DFT results

## Pd6Ag3AuSn2 (Cm)
PBEsol results
density of states N(E) averaged over approximately EF ± 0.4 eV: 0.306 states/eV per atom
Voigt–Reuss–Hill shear modulus: 49.22 GPa
VRH-averaged elastic modulus E: 133.7 GPa
highest Gamma-point phonon wavenumber of the calculated cell: 202.0 1/cm
formation energy referenced to the Cmmm phases of Pd3Ag2Sn and Pd3Au2Sn: -3.747 meV per atom
polycrystalline Poisson's ratio ν (Hill average): 0.358

## ScMo5 (P4/mmm)
LDA results
density of states N(E) averaged over approximately EF ± 0.4 eV: 0.806 states/eV per atom

## CrRh2 (C2/m, No. 12)
PBEsol results
density of states N(E) averaged over approximately EF ± 0.4 eV: 1.157 states/eV per atom
largest single-site spin moment (m_max): 1.115 Bohr magnetons

## BaPbMo2O6 (Fm-3m, No. 225)
WC results
density of states N(E) averaged over approximately EF ± 0.4 eV: 0.403 states/eV per atom

## LuSc3Zn2In2 (I4mm, No. 107)
r2SCAN+D3(BJ)-ATM results
density of states N(E) averaged over approximately EF ± 0.4 eV: 0.597 states/eV per atom
formation energy referenced to the P4/mmm phases of Sc2ZnIn and Lu2ZnIn: 3.675 meV per atom

## Zr4TiMoN6 (P3m1)
r2SCAN results
density of states N(E) averaged over approximately EF ± 0.4 eV: 0.425 states/eV per atom

## Ge3Sb4 (Fd-3m, No. 227)
rev-vdW-DF2 results
density of states N(E) averaged over approximately EF ± 0.4 eV: 0.708 states/eV per atom

## WTiMo2Te8 (Pmm2, No. 25), pressure: 1 GPa
LAK results
density of states N(E) averaged over approximately EF ± 0.4 eV: 0.401 states/eV per atom

## InSb-IV (Cmcm, No. 63), under uniaxial strain of +2.4% in the [100] direction, other dimensions fixed
PBEsol results
density of states N(E) averaged over approximately EF ± 0.4 eV: 0.396 states/eV per atom
elastic strain energy: 6.201 meV per atom
σ (uniaxial, tension positive): 3.012 GPa

## Ca4TeSIBr (P2/m)
optPBE-vdW results
density of states N(E) averaged over approximately EF ± 0.4 eV: 0.527 states/eV per atom
formation energy referenced to the P2/m phases of Ca4TeSI2 and Ca4TeSBr2: 20.31 meV per atom

## MnPtNi4 (P2/m)
PBEsol results
density of states N(E) averaged over approximately EF ± 0.4 eV: 1.215 states/eV per atom
spin polarization near EF: -20.33 %
largest single-site spin moment (m_max): 3.250 Bohr magnetons

## Pd3Zn (R-3m, No. 166)
HSE06 results
density of states N(E) averaged over approximately EF ± 0.4 eV: 0.663 states/eV per atom